Simulation summary

triclinic C8H6BrN3O2 [No. 2], +2.4% biaxial strain parallel to (001), zero out-of-plane strain
functional: rVV10
hole conductivity effective mass (directional harmonic mean): 2.425 m_0
elastic strain energy: 1.442 meV/atom
average in-plane normal stress (+ tensile, − compressive): 0.807 GPa

trigonal Hf2Ni3CuAl2 [No. 156]
functional: OFR2
remark: doubtful: it includes the strain energy of another functional's geometry
formation energy per atom: -0.59 eV per atom

monoclinic arsenic monoselenide [No. 15], under 4.5 GPa pressure
functional: MN12-SX
calculated direct band gap: 1.698 eV

Hf3Fe2Cu [P4/mmm]
functional: MACE-MPA-0 (machine-learned potential)
arithmetic mean of the Voigt and Reuss shear moduli: 59.19 GPa
E_Hill: 154.8 GPa
elastic stiffness c11: 219.9 GPa
elastic stiffness c12: 78.90 GPa
elastic stiffness c13: 96.91 GPa
elastic stiffness c33: 222.8 GPa

hexagonal Hf4Al3 [No. 191], (0001)-plane biaxial strain: +4.5%
functional: r²SCAN
relative change in the (0001) interplanar spacing: -2.228 %

Sc4In2GaN7 [I4mm]
functional: r²SCAN
calculated direct band gap: 0.727 eV

SrMnAs2 [I4/mmm], at 1.5 GPa
functional: GGA-PBEsol
calculated band-gap energy: 0.00 eV

tetragonal HgInGa4Se8 [No. 111], (001)-plane biaxial strain: +0.5%
functional: r²SCAN
V/N: 26.8 Å^3/atom